First-principles data

Q: What does HSE06+D3(BJ) give for Sc₄C₂F₃ (space group #164) (remark: doubtful: it includes the strain energy of another functional's geometry)?
A: The heat of formation is -2.26 eV atom⁻¹.

Q: What does DFT-PBEsol give for intermetallic Pd₈AgZn₂ (space group #12)?
A: The Debye characteristic temperature from elastic data is 302.9 K.

Q: What does rev-vdW-DF2 give for intermetallic Mg₂Ru₂Sn (space group #127)?
A: The density of states within about 0.2 eV of the Fermi energy is 0.897 states/eV per atom.

Q: What does DFT (r2SCAN) give for A15 Mo₃Ir?
A: The density of states within about 0.4 eV of the Fermi energy is 1.056 states/eV per atom.